{"formula": "ZrTi3O8", "sg": "P1", "case": "+0.5% biaxial strain in the (001) plane", "xc": "GFN1-xTB (tight binding)", "remark": "doubtful: it relaxed to a cell whose proportions differ from the given one's by over 8%", "electron effective mass m* [m0]": 2.55}
{"formula": "silver diphosphide", "sg": "No. 14", "case": "(001)-plane biaxial strain: +1%", "xc": "DFT (PBEsol)", "remark": "doubtful", "electron effective mass m* [m0]": 0.38}